* interstitial N at the Σ5 (310)[001] symmetric tilt grain boundary in CsCl-type IrAl, one solute atom per 0.85 nm²: GGA-PBEsol (remark: not checked against measurements) energy of the solute at its most stable segregation site minus that at an interstitial site in bulk IrAl -2.71 eV